DFT results

According to DFT-LDA, La3Ir2 (R-3, rhombohedral) has a repulsion by spin fluctuations μₛ of 0.28.
At the DFT-LDA level, V3Cr3Ge2 (R32, rhombohedral) shows a repulsion by spin fluctuations μₛ of 0.23.